| compound | system | functional | result |
|---|---|---|---|
| an isolated pair of neutral F and V atoms | lowest electronic state found | scalar-relativistic r2SCAN | energy of the highest occupied orbital at an internuclear distance of 0.125 Å -3.63 eV; energy of the highest occupied orbital at an internuclear distance of 0.15 Å -3.58 eV; energy of the highest occupied orbital at an internuclear distance of 0.2 Å -3.53 eV; energy of the highest occupied orbital at an internuclear distance of 0.25 Å -3.65 eV; energy of the highest occupied orbital at an internuclear distance of 0.3 Å -4.11 eV; energy of the highest occupied orbital at an internuclear distance of 0.35 Å -4.27 eV |
| single gas-phase pair of neutral Br and Rh atoms | lowest-energy electronic state found | scalar-relativistic r2SCAN | energy of the highest occupied orbital at an internuclear distance of 0.3 Å -5.03 eV; energy of the highest occupied orbital at an internuclear distance of 0.45 Å -5.91 eV; energy of the highest occupied orbital at an internuclear distance of 0.5 Å -6.73 eV; energy of the highest occupied orbital at an internuclear distance of 0.6 Å -5.91 eV; energy of the highest occupied orbital at an internuclear distance of 0.7 Å -6.18 eV; energy of the highest occupied orbital at an internuclear distance of 0.8 Å -6.41 eV |
| single gas-phase pair of neutral Ca and Cu atoms | lowest-energy electronic state found | scalar-relativistic r2SCAN | energy of the highest occupied orbital at an internuclear distance of 1.1 Å -2.77 eV; energy of the highest occupied orbital at an internuclear distance of 1.2 Å -2.75 eV; energy of the highest occupied orbital at an internuclear distance of 1.3 Å -2.70 eV; energy of the highest occupied orbital at an internuclear distance of 1.4 Å -2.63 eV; energy of the highest occupied orbital at an internuclear distance of 1.5 Å -2.53 eV; energy of the highest occupied orbital at an internuclear distance of 1.6 Å -3.07 eV |
| single gas-phase pair of neutral He and Ni atoms | lowest-energy electronic state found | scalar-relativistic r2SCAN | energy of the highest occupied orbital at an internuclear distance of 0.6 Å -5.37 eV; energy of the highest occupied orbital at an internuclear distance of 0.7 Å -5.04 eV; energy of the highest occupied orbital at an internuclear distance of 0.8 Å -4.70 eV; energy of the highest occupied orbital at an internuclear distance of 0.9 Å -4.38 eV; energy of the highest occupied orbital at an internuclear distance of 1 Å -4.11 eV; energy of the highest occupied orbital at an internuclear distance of 1.1 Å -3.87 eV |
| an isolated pair of neutral C and Mg atoms | lowest electronic state found | scalar-relativistic r2SCAN | energy of the highest occupied orbital at an internuclear distance of 0.07 Å -9.84 eV; energy of the highest occupied orbital at an internuclear distance of 0.1 Å -9.48 eV; energy of the highest occupied orbital at an internuclear distance of 0.125 Å -9.34 eV; energy of the highest occupied orbital at an internuclear distance of 0.15 Å -9.25 eV; energy of the highest occupied orbital at an internuclear distance of 0.2 Å -9.04 eV; energy of the highest occupied orbital at an internuclear distance of 0.25 Å -6.06 eV |
| single gas-phase pair of neutral Mg and Sn atoms | lowest-energy electronic state found | scalar-relativistic r2SCAN | energy of the highest occupied orbital at an internuclear distance of 1.8 Å -4.92 eV; energy of the highest occupied orbital at an internuclear distance of 2 Å -5.03 eV; energy of the highest occupied orbital at an internuclear distance of 2.2 Å -4.75 eV; energy of the highest occupied orbital at an internuclear distance of 2.4 Å -4.53 eV |
| single gas-phase pair of neutral Cs and Pb atoms | lowest-energy electronic state found | scalar-relativistic r2SCAN | energy of the highest occupied orbital at an internuclear distance of 1.5 Å -3.04 eV; energy of the highest occupied orbital at an internuclear distance of 1.6 Å -3.01 eV; energy of the highest occupied orbital at an internuclear distance of 1.8 Å -2.91 eV; energy of the highest occupied orbital at an internuclear distance of 2 Å -2.80 eV; energy of the highest occupied orbital at an internuclear distance of 2.2 Å -2.70 eV; energy of the highest occupied orbital at an internuclear distance of 2.4 Å -2.60 eV |
| single gas-phase pair of neutral N and I atoms | lowest-energy electronic state found | scalar-relativistic r2SCAN | energy of the highest occupied orbital at an internuclear distance of 0.5 Å -3.19 eV; energy of the highest occupied orbital at an internuclear distance of 0.6 Å -2.50 eV; energy of the highest occupied orbital at an internuclear distance of 0.7 Å -3.54 eV; energy of the highest occupied orbital at an internuclear distance of 0.8 Å -3.97 eV; energy of the highest occupied orbital at an internuclear distance of 0.9 Å -3.74 eV; energy of the highest occupied orbital at an internuclear distance of 1 Å -5.01 eV |
| single gas-phase pair of neutral La and Tl atoms | lowest-energy electronic state found | scalar-relativistic r2SCAN | energy of the highest occupied orbital at an internuclear distance of 1.5 Å -3.48 eV; energy of the highest occupied orbital at an internuclear distance of 1.6 Å -3.39 eV; energy of the highest occupied orbital at an internuclear distance of 1.8 Å -3.17 eV; energy of the highest occupied orbital at an internuclear distance of 2 Å -2.98 eV; energy of the highest occupied orbital at an internuclear distance of 2.2 Å -2.84 eV; energy of the highest occupied orbital at an internuclear distance of 2.4 Å -3.31 eV |
| single gas-phase pair of neutral S and Bi atoms | lowest-energy electronic state found | scalar-relativistic r2SCAN | energy of the highest occupied orbital at an internuclear distance of 0.7 Å -2.67 eV; energy of the highest occupied orbital at an internuclear distance of 0.8 Å -2.60 eV; energy of the highest occupied orbital at an internuclear distance of 0.9 Å -2.60 eV; energy of the highest occupied orbital at an internuclear distance of 1 Å -2.64 eV; energy of the highest occupied orbital at an internuclear distance of 1.1 Å -2.73 eV; energy of the highest occupied orbital at an internuclear distance of 1.2 Å -2.83 eV |
| single gas-phase pair of neutral Zn and Hf atoms | lowest-energy electronic state found | scalar-relativistic r2SCAN | energy of the highest occupied orbital at an internuclear distance of 2.4 Å -4.34 eV; energy of the highest occupied orbital at an internuclear distance of 2.6 Å -4.20 eV |
| single gas-phase pair of neutral O and K atoms | lowest-energy electronic state found | scalar-relativistic r2SCAN | energy of the highest occupied orbital at an internuclear distance of 0.35 Å -4.11 eV; energy of the highest occupied orbital at an internuclear distance of 0.4 Å -3.38 eV; energy of the highest occupied orbital at an internuclear distance of 0.45 Å -1.82 eV; energy of the highest occupied orbital at an internuclear distance of 0.5 Å -2.86 eV; energy of the highest occupied orbital at an internuclear distance of 0.6 Å -2.63 eV; energy of the highest occupied orbital at an internuclear distance of 0.7 Å -2.41 eV |
| single gas-phase pair of neutral Rb and Tl atoms | lowest-energy electronic state found | scalar-relativistic r2SCAN | energy of the highest occupied orbital at an internuclear distance of 0.35 Å -4.90 eV; energy of the highest occupied orbital at an internuclear distance of 0.4 Å -3.33 eV; energy of the highest occupied orbital at an internuclear distance of 0.45 Å -2.47 eV; energy of the highest occupied orbital at an internuclear distance of 0.5 Å -3.21 eV; energy of the highest occupied orbital at an internuclear distance of 0.6 Å -2.98 eV; energy of the highest occupied orbital at an internuclear distance of 0.7 Å -3.08 eV |
| an isolated pair of neutral Zr and Sn atoms | lowest electronic state found | scalar-relativistic r2SCAN | energy of the highest occupied orbital at an internuclear distance of 2.2 Å -4.12 eV; energy of the highest occupied orbital at an internuclear distance of 2.4 Å -3.85 eV |
| single gas-phase pair of neutral Cd and Lu atoms | lowest-energy electronic state found | scalar-relativistic r2SCAN | energy of the highest occupied orbital at an internuclear distance of 0.4 Å -3.53 eV; energy of the highest occupied orbital at an internuclear distance of 0.45 Å -4.40 eV; energy of the highest occupied orbital at an internuclear distance of 0.5 Å -4.01 eV; energy of the highest occupied orbital at an internuclear distance of 0.6 Å -3.16 eV; energy of the highest occupied orbital at an internuclear distance of 0.7 Å -4.14 eV; energy of the highest occupied orbital at an internuclear distance of 0.8 Å -4.01 eV |
| single gas-phase pair of neutral O and Os atoms | lowest-energy electronic state found | scalar-relativistic r2SCAN | energy of the highest occupied orbital at an internuclear distance of 0.2 Å -5.31 eV; energy of the highest occupied orbital at an internuclear distance of 0.25 Å -5.32 eV; energy of the highest occupied orbital at an internuclear distance of 0.3 Å -4.90 eV; energy of the highest occupied orbital at an internuclear distance of 0.35 Å -4.44 eV; energy of the highest occupied orbital at an internuclear distance of 0.4 Å -4.24 eV; energy of the highest occupied orbital at an internuclear distance of 0.45 Å -4.08 eV |
| single gas-phase pair of neutral Rb and Tc atoms | lowest-energy electronic state found | scalar-relativistic r2SCAN | energy of the highest occupied orbital at an internuclear distance of 1.4 Å -3.97 eV; energy of the highest occupied orbital at an internuclear distance of 1.5 Å -3.76 eV; energy of the highest occupied orbital at an internuclear distance of 1.6 Å -4.01 eV; energy of the highest occupied orbital at an internuclear distance of 1.8 Å -3.68 eV; energy of the highest occupied orbital at an internuclear distance of 2 Å -3.15 eV; energy of the highest occupied orbital at an internuclear distance of 2.2 Å -3.22 eV |
| single gas-phase pair of neutral Y and Sb atoms | lowest-energy electronic state found | scalar-relativistic r2SCAN | energy of the highest occupied orbital at an internuclear distance of 0.3 Å -4.20 eV; energy of the highest occupied orbital at an internuclear distance of 0.35 Å -4.49 eV; energy of the highest occupied orbital at an internuclear distance of 0.4 Å -3.63 eV; energy of the highest occupied orbital at an internuclear distance of 0.45 Å -4.04 eV; energy of the highest occupied orbital at an internuclear distance of 0.5 Å -4.73 eV; energy of the highest occupied orbital at an internuclear distance of 0.6 Å -4.41 eV |
| single gas-phase pair of neutral Mg and Xe atoms | lowest-energy electronic state found | scalar-relativistic r2SCAN | energy of the highest occupied orbital at an internuclear distance of 1.8 Å -3.33 eV; energy of the highest occupied orbital at an internuclear distance of 2 Å -3.38 eV; energy of the highest occupied orbital at an internuclear distance of 2.2 Å -3.48 eV; energy of the highest occupied orbital at an internuclear distance of 2.4 Å -3.64 eV; energy of the highest occupied orbital at an internuclear distance of 2.6 Å -3.83 eV; energy of the highest occupied orbital at an internuclear distance of 2.8 Å -4.02 eV |
| single gas-phase pair of neutral B and Sn atoms | lowest-energy electronic state found | scalar-relativistic r2SCAN | energy of the highest occupied orbital at an internuclear distance of 1.5 Å -5.65 eV; energy of the highest occupied orbital at an internuclear distance of 1.6 Å -5.41 eV; energy of the highest occupied orbital at an internuclear distance of 1.8 Å -5.15 eV; energy of the highest occupied orbital at an internuclear distance of 2 Å -5.34 eV |
| single gas-phase pair of neutral As and Tl atoms | lowest-energy electronic state found | scalar-relativistic r2SCAN | energy of the highest occupied orbital at an internuclear distance of 0.8 Å -3.06 eV; energy of the highest occupied orbital at an internuclear distance of 0.9 Å -5.56 eV; energy of the highest occupied orbital at an internuclear distance of 1 Å -7.20 eV; energy of the highest occupied orbital at an internuclear distance of 1.1 Å -6.85 eV; energy of the highest occupied orbital at an internuclear distance of 1.2 Å -6.58 eV; energy of the highest occupied orbital at an internuclear distance of 1.3 Å -6.37 eV |
| single gas-phase pair of neutral Rh and Ba atoms | lowest-energy electronic state found | scalar-relativistic r2SCAN | energy of the highest occupied orbital at an internuclear distance of 0.8 Å -2.75 eV; energy of the highest occupied orbital at an internuclear distance of 0.9 Å -2.33 eV; energy of the highest occupied orbital at an internuclear distance of 1 Å -2.61 eV; energy of the highest occupied orbital at an internuclear distance of 1.1 Å -2.70 eV; energy of the highest occupied orbital at an internuclear distance of 1.2 Å -2.71 eV; energy of the highest occupied orbital at an internuclear distance of 1.3 Å -2.68 eV |
| single gas-phase pair of neutral Co and Cu atoms | lowest-energy electronic state found | scalar-relativistic r2SCAN | energy of the highest occupied orbital at an internuclear distance of 1.2 Å -3.49 eV; energy of the highest occupied orbital at an internuclear distance of 1.3 Å -3.58 eV; energy of the highest occupied orbital at an internuclear distance of 1.4 Å -3.42 eV; energy of the highest occupied orbital at an internuclear distance of 1.5 Å -3.41 eV; energy of the highest occupied orbital at an internuclear distance of 1.6 Å -3.44 eV; energy of the highest occupied orbital at an internuclear distance of 1.8 Å -3.53 eV |
| single gas-phase pair of neutral Be and Y atoms | lowest-energy electronic state found | scalar-relativistic r2SCAN | energy of the highest occupied orbital at an internuclear distance of 0.35 Å -3.65 eV; energy of the highest occupied orbital at an internuclear distance of 0.4 Å -3.66 eV; energy of the highest occupied orbital at an internuclear distance of 0.45 Å -3.73 eV; energy of the highest occupied orbital at an internuclear distance of 0.5 Å -3.90 eV; energy of the highest occupied orbital at an internuclear distance of 0.6 Å -3.73 eV; energy of the highest occupied orbital at an internuclear distance of 0.7 Å -3.43 eV |